film of MoP(10-11) on tetragonal PbTiO3(100) by r²SCAN+rVV10 => minimum distance across the interface d_min 2.12 angstrom, interface dipole 0.783 eV
film of Ag(110) on InPO4(112), fit 2 by r²SCAN+rVV10 => minimum distance across the interface d_min 2.28 angstrom, interface dipole -1.59 eV
film of YPd3(110) on ZnSe(110) by r²SCAN+rVV10 => minimum distance across the interface d_min 2.52 angstrom, interface dipole -0.965 eV
film of ThRh3(100) on CsBr(100), fit 3 by r²SCAN+rVV10 => minimum distance across the interface d_min 2.61 angstrom, interface dipole 0.372 eV
film of rock-salt NbN(100) on Te(10-10) by r²SCAN+rVV10 => minimum distance across the interface d_min 2.87 angstrom, interface dipole -1.72 eV
film of TiSi2(010) (Cmcm) on hexagonal CdS(11-20) by r²SCAN+rVV10 => minimum distance across the interface d_min 2.58 angstrom, interface dipole -0.333 eV
P63/mcm Zr5Si3(10-10) on F-43m ScPtSb(110) by r²SCAN+rVV10 => minimum distance across the interface d_min 2.74 angstrom, interface dipole -0.271 eV
film of cubic La(111) on Bi2Te2S(0001) by r²SCAN+rVV10 => minimum distance across the interface d_min 3.00 angstrom, interface dipole -1.24 eV